Computed values

## H/Si(110) (H-capped everywhere but the reacting site), band of the Si-H stretch of SiH bonded to three Si (one mode per cell) at the reacting site before the step SiH3CH3(g) → SiH2CH3* + H* (at two bonded surface atoms (bare Si and bare Si)), cell area 1.3 nm²
DFT-PBEsol results
harmonic frequency: 2091 1/cm

## α-cristobalite SiO2(101) surface with 4.9 NH2/nm², band of the N-C stretch of CH3 bonded to N (mixed with the N-C stretch of CH2 bonded to C and N; skeletal bend at Hf bonded to five N; the higher in wavenumber of 2 such; one mode per cell) at the reacting site after the step N-H* + Hf(NEtMe)4 → N-Hf(NEtMe)3* + HNEtMe, cell area 1.6 nm²
DFT-PBEsol results
remark: such values missed their lab check in r2SCAN+rVV10; one of several forms of this termination; the product may have lower forms
harmonic frequency: 1133 1/cm